Simulation summary

Formula, Space group, Case, Theory, Remark, Result
Fe-Co compound Fe4Co, I4/mmm, "(001) facet, 14.3 Å thick film", GGA-PBE, -, γ_surf 2.62 J/m2
lithium platinum palladium boride (Li4Pt3Pd3B2), P2_1, "neutral B vacancy (V_B) (site 1 of 2), relative to the pure elements, supercell of 24 atoms", LDA, doubtful: it includes the strain energy of another functional's geometry, energy of formation 1.31 eV
Y3In3GaAlN8, C222, -, GGA-PBEsol, -, average bond length from Ga to its 6 closest atoms 2.299 angstrom
MoIr, P-6m2, "(11-20) surface, 9.6 Å film", MACE-MPA-0 (machine-learned potential), -, γ_surf 3.02 J/m2
Ta3TiC4, Pm-3m, "B substituting for C (next to 6 Ta), 1 in 16", GGA-PBEsol, -, substitution energy E_sub 0.24 eV
TiSiO4, P21, "(001) surface, 4.8 Å film", GGA-PBE, -, theoretical smallest direct gap 0.952 eV
MgZn5S6, P3m1, "I substituting for S (site 4 of 6), 1 in 18", GGA-PBE, -, a 3.916 angstrom; c 19.37 angstrom; average nearest-neighbor distance at the 4-coordinate dopant site 2.862 angstrom; relative variation of the volume per atom 3.906 %
Pb2SSe, P4/mmm, "(110) facet, 9.0 Å thick film", GGA-PBEsol, -, electron affinity χ 3.77 eV
In4SbP3, P-43m, -, PBEsol+D3(BJ)-ATM, doubtful: so small a gap may close between the k-points, theoretical E_gap 0.02 eV
Mg-Sn compound MgSn, -, "(100)-cut slab, slab thickness of about 11 Å, indexed in the ordered cell, Mg atoms nearest the surface replaced with Cd", LDA, -, work function Φ 4.33 eV
Pd6Ge2Si, P-62m, "(10-10) surface, 11.6 Å film", GGA-PBE, -, electronic density of states near the Fermi level (within about 0.2 eV) 0.314 states/eV per atom
palladium tantalum niobium sulfide (PdTaNbS6), -, 2D slab, r²SCAN, -, work function Φ 5.63 eV
cobalt nickel sulfide (CoNi2S4), I4_1/amd, "Ag atom occupying a Co lattice site (Ag_Co), site fraction 1/4", PET-OMat-S (machine-learned potential), -, substitution energy E_sub 1.14 eV
Hg2AsI, R3m, -, GGA-PBEsol, -, a 4.501 angstrom; c 22.83 angstrom
tin magnesium oxide (SnMgO2), P2_1/m, "Sb atom occupying a Sn lattice site (Sb_Sn), site fraction 1/8", r²SCAN, doubtful: it includes the strain energy of another functional's geometry, substitution energy E_sub 1.52 eV
Cs2SnBr2I4, Imm2, "(110) surface, 19.8 Å film", GGA-PBEsol, -, IP 5.66 eV